formula, symmetry, case, functional, remark, result
BiSr3O6, R-3, "Sb-on-Bi substitution (site 2 of 2), 1/4 substitution", rev-vdW-DF2, -, density of states within about 0.4 eV of the Fermi level 0.949 states/eV per atom
β-lithium iron(II) phosphate, -, "Cu-on-Fe substitution, 1/4 substitution", r2SCAN, -, net spin moment of the cell 13 μB; largest spin moment on one atom 3.673 μB
AlZr3C, Cmcm, "Na-on-Zr substitution (15-fold site), 1/18 substitution", PET-OMat-S (machine-learned potential), -, substitution energy 3.12 eV
tetradymite-type Sb2SeTe2, -, "Si-on-Te substitution, 1/14 substitution", HSE06+D3(BJ), doubtful: it includes the strain energy of another functional's geometry, substitution energy 1.87 eV
Zr2HfC3, -, "(10-10) film, thickness ≈ 11 Å, indexed as {211} in the underlying cubic cell, Ge substituted for the outermost C", HSE06, -, density of states within about 0.2 eV of the Fermi level 0.187 states/eV per atom
Ni4PdSc5, P4/mmm, "(110) surface, 8.9-Å-thick slab", r2SCAN, -, density of states within about 0.2 eV of the Fermi level 0.647 states/eV per atom
In4Mg4Ba5, C2/m, "(101) surface, 4.7-Å-thick slab", PBEsol, -, work function 2.39 eV
ZnTlCl3, C2/m, "(001) surface, 9.7-Å-thick slab", r2SCAN, -, computed smallest direct gap 4.582 eV
InCdRbIBr5, P1, -, PBEsol, doubtful, hole mass (harmonic mean over directions) 2.095 m_e
Cu3Au-type Pd3Mn, -, "(111) surface, 6.7-Å-thick slab", HISS, doubtful: it includes the strain energy of another functional's geometry, surface energy 1.30 J/m2
ZnCd2SeTe2, Cmc2_1, -, r²SCAN+SOC, doubtful: it includes the strain energy of another functional's geometry, energy of formation -0.62 eV/atom
Cs2ZrO3 (cesium metazirconate), Cmcm, "Sc-on-Zr substitution, 1/6 substitution", PET-OMat-S+D3(BJ) (machine-learned potential), -, substitution energy 2.11 eV
RuO2 (ruthenia), P4_2/mnm, "(100) surface, 6.7-Å-thick slab", r2SCAN, -, density of states within about 0.2 eV of the Fermi level 0.610 states/eV per atom
Ni2LiCo6Zr6, Immm, -, PET-OMat-S (machine-learned potential), -, volume 15.3 Å³/atom
rock-salt tin monoarsenide, Fm-3m, "(110) surface, 12.1-Å-thick slab", r2SCAN, doubtful, density of states within about 0.2 eV of the Fermi level 0.385 states/eV per atom
Al4GaAsSb4, Imm2, -, r²SCAN+rVV10, -, volume 27.7 Å³/atom
Ru3Ge, P6_3/mmc, -, LAK, -, volume 14.3 Å³/atom
Sc2S3 (discandium trisulfide), Fddd, "Se-on-S substitution (site 2 of 2), 1/24 substitution", PBEsol, -, substitution energy 0.48 eV
Sc4S5Se, C2/m, -, r2SCAN, doubtful, mean electron mass 0.41 m_e
GaInTe2, P3m1, "sheet, layer count 2", HLE17, doubtful, electron affinity 5.08 eV
ZnBaP, C2/m, "(100) surface, 11.4-Å-thick slab", PBEsol, -, computed band gap 0.15 eV
In5Ti2Zr, I4/mmm, "neutral vacant Ti site, pure-element reservoirs, 32-atom supercell", r2SCAN, -, defect formation energy 1.09 eV
CdRaSbF, P4/nmm, "Sn-on-Sb substitution, 1/8 substitution", r²SCAN+rVV10+SOC, -, substitution energy 0.91 eV
Pb4O2SBr2, C2/m, "sheet, 1 layer", rVV10, -, ionization energy 5.65 eV